DFT results

| Crystal | System | Theory | Remark | C_Q (e²qQ/h) of ¹⁷O [MHz] | Electric-field-gradient (EFG) asymmetry η |
|---|---|---|---|---|---|
| amorphous InGaZnO4 (cooled at 270 K/ps) | O atom (bonded to 2 In and 1 Ga; 3.38 Å from the defect) at an O vacancy holding one H (charge +1; as H on metal; the missing O was bonded to 1 In and 3 Zn; nearest metals Zn at 1.9 Å, Zn at 2.3 Å, In at 2.6 Å, Zn at 2.9 Å and Ga at 3.2 Å) | DFT (r2SCAN) | such values missed their lab check; a learned potential made the glass; includes a lasting rearrangement of the glass | 2.25 | 0.73 |